DFT results

| compound | space group | system | measured | functional | remark | result |
|---|---|---|---|---|---|---|
| ordered AgInS₀.₅Te₁.₅ | C2, no. 5 | arsenic dopant on a sulfur site, sublattice concentration 1/4 | - | DFT-r2SCAN | - | calculated widest gap in the density of states around E_F 0.444 eV; calculated highest occupied to lowest unoccupied eigenvalue gap 0.000 eV |
| lanthanum stannate | Fd3̄m, no. 227 | silicon dopant on an oxygen site (next to 2 Sn), sublattice concentration 1/28 | undoped La2Sn2O7 (pyrochlore, Fd-3m): band gap 4.5 eV | DD-RSH-CAM | - | calculated widest gap in the density of states around E_F 2.626 eV; calculated highest occupied to lowest unoccupied eigenvalue gap 2.626 eV |
| Ba3W2O9 | R-3c | Gd substituting for W, 1 in 4 | - | r2SCANh | doubtful | calculated widest gap in the density of states around E_F 2.147 eV |
| potassium monouranate | I4/mmm, no. 139 | vanadium dopant on a uranium site, x_V = 20% | - | LDA+U | doubtful: this method may have relaxed the cell to another structure than the given one | calculated widest gap in the density of states around E_F 2.029 eV; calculated highest occupied to lowest unoccupied eigenvalue gap 0.000 eV |
| In₂Na₂S₆Si | Cc, no. 9 | - | band gap 3.27 eV (monoclinic) | DFT-HSE06 | - | calculated widest gap in the density of states around E_F 3.483 eV; calculated highest occupied to lowest unoccupied eigenvalue gap 3.483 eV |
| cubic perovskite rubidium magnesium trichloride | - | lead dopant on a magnesium site, sublattice concentration 1/7 | - | DFT-r2SCAN | - | calculated widest gap in the density of states around E_F 5.096 eV; calculated highest occupied to lowest unoccupied eigenvalue gap 5.096 eV |
| bismuth selenide bromide | - | sheet | - | DFT-HSE06 | - | calculated widest gap in the density of states around E_F 2.208 eV; calculated highest occupied to lowest unoccupied eigenvalue gap 2.208 eV |
| ordered Ga₀.₆₂₅Al₀.₃₇₅P₀.₆₂₅As₀.₃₇₅ | P1, no. 1 | neutral vacancy on the gallium sublattice (site 3 of 5), 32-site supercell | - | DFT-HSE06 | - | calculated widest gap in the density of states around E_F 0.250 eV; calculated highest occupied to lowest unoccupied eigenvalue gap 0.000 eV |
| W6PCl17 | Imm2 | neutral Cl vacancy (site 2 of 8), 24-atom cell | - | HISS | - | calculated widest gap in the density of states around E_F 0.686 eV; calculated highest occupied to lowest unoccupied eigenvalue gap 0.686 eV; total magnetic moment per cell 3 μB; maximum spin magnetic moment on a single atom 0.655 μB |
| ordered W₀.₂₅Mo₀.₇₅Se₁.₅Te₀.₅ | Imm2, no. 44 | - | - | DFT-HSE06 | - | calculated widest gap in the density of states around E_F 1.091 eV; calculated highest occupied to lowest unoccupied eigenvalue gap 1.091 eV |
| CdMgO₆Zn₄ | P3, no. 143 | neutral cadmium antisite on the zinc site (site 2 of 2), 36-site supercell | - | DFT-HSE06 | - | calculated widest gap in the density of states around E_F 2.503 eV; calculated highest occupied to lowest unoccupied eigenvalue gap 2.503 eV |
| In₇Te₁₀ | R32, no. 155 | molybdenum dopant on an indium site (site 1 of 3), sublattice concentration 1/14 | - | r2SCAN+rVV10 | doubtful: a missing or small moment may come from starting with too little spin, or none | calculated widest gap in the density of states around E_F 0.634 eV; calculated highest occupied to lowest unoccupied eigenvalue gap 0.000 eV |
| ordered Ge₀.₃₁₂₅Si₀.₆₈₇₅ | Cm, no. 8 | lead dopant on a silicon site (site 11 of 11), sublattice concentration 1/22 | - | DFT-HSE06 | - | calculated widest gap in the density of states around E_F 0.943 eV; calculated highest occupied to lowest unoccupied eigenvalue gap 0.943 eV |
| LuS₂Tl | R3̄m, no. 166 | - | - | DFT-HSE06 | - | calculated widest gap in the density of states around E_F 1.783 eV; calculated highest occupied to lowest unoccupied eigenvalue gap 1.783 eV |
| BiSiTe₃ | - | sheet | - | DFT-PBEsol | - | calculated widest gap in the density of states around E_F 1.394 eV; calculated highest occupied to lowest unoccupied eigenvalue gap 1.394 eV |
| ordered Cd₀.₈₇₅Zn₀.₁₂₅Se | Cm, no. 8 | neutral vacancy on the selenium sublattice (site 8 of 8), 32-site supercell | - | DFT-HSE06 | - | calculated widest gap in the density of states around E_F 1.840 eV; calculated highest occupied to lowest unoccupied eigenvalue gap 1.840 eV |
| AuKMgSe₂ | P2/c, no. 13 | neutral oxygen interstitial, 30-site supercell | - | HISS+SOC | - | calculated widest gap in the density of states around E_F 3.179 eV; calculated highest occupied to lowest unoccupied eigenvalue gap 3.179 eV |
| Pt₃Se₅Te | - | bismuth dopant on a tellurium site in a sheet, sublattice concentration 1/4 | - | DFT-HSE06 | - | calculated widest gap in the density of states around E_F 1.222 eV; calculated highest occupied to lowest unoccupied eigenvalue gap 0.000 eV |
| Sc3In3Ga2N8 | Pm | Al substituting for In (site 3 of 3), 1 in 6 | - | DFT-HSE06 | - | calculated widest gap in the density of states around E_F 2.600 eV; calculated highest occupied to lowest unoccupied eigenvalue gap 2.600 eV |
| AlCsTe₂ | I4/mcm, no. 140 | silicon dopant on an aluminum site, sublattice concentration 1/8 | - | r2SCANh | - | calculated widest gap in the density of states around E_F 1.368 eV; calculated highest occupied to lowest unoccupied eigenvalue gap 0.673 eV; total magnetic moment per cell 0.999 μB; maximum spin magnetic moment on a single atom 0.153 μB |
| HfMgO₇Ti₂ | C2, no. 5 | fluorine dopant on an oxygen site (site 1 of 4), sublattice concentration 1/21 | - | DFT-PBEsol | - | calculated widest gap in the density of states around E_F 3.505 eV; calculated highest occupied to lowest unoccupied eigenvalue gap 0.190 eV |
| α-BaCu₂S₂ | - | - | band gap 2.3 eV (α) | optB88-vdW | - | calculated widest gap in the density of states around E_F 1.197 eV; calculated highest occupied to lowest unoccupied eigenvalue gap 1.197 eV |
| AlBGa₄P₆ | P3m1, no. 156 | neutral aluminum antisite on the boron site, 48-site supercell | - | DFT-HSE06 | - | calculated widest gap in the density of states around E_F 1.371 eV; calculated highest occupied to lowest unoccupied eigenvalue gap 1.371 eV |
| BeCu₂SnTe₄ | I4̄, no. 82 | silver dopant on a copper site (site 1 of 2), sublattice concentration 1/8 | - | DFT-HSE06 | doubtful | calculated widest gap in the density of states around E_F 0.901 eV |